Computed values

Si, Fe_{i}–B_{Si} center, charge +1, spin 2, about Cs symmetry, nucleus: Si with 1 B at 2.10 Å and 3 Si at 2.39 Å, 4.27 Å from the atom with the most spin by hybrid DFT (HSE06) -> local spin population from Voronoi analysis 0.025 electrons, s-orbital spin population in the atom's PAW sphere 0.004 electrons, integrated p spin density inside the atomic PAW sphere 0.010 electrons, Nd↑ − Nd↓ in the atom's PAW sphere 0.002 electrons
4H-SiC, C_{i}–As_{Si} center, 4H polytype, charge 0, spin 1/2, on the hexagonal site of Si, about Cs symmetry, nucleus: C with 4 Si at 1.85 to 1.91 Å, 2.64 Å from the atom with the most spin, mean of 2 alike by r2SCAN on HSE06 geometries -> local spin population from Voronoi analysis 0.027 electrons
monoclinic HfO2 in P21/c, Sc on Hf's site, charge 0, spin 1/2, about C1 symmetry, nucleus: Sc with 7 O at 2.05 to 2.33 Å, part of the defect, 2.19 Å from the atom with the most spin by r2SCAN on HSE06 geometries (remark: a lower, rearranged state exists) -> local spin population from Voronoi analysis -0.011 electrons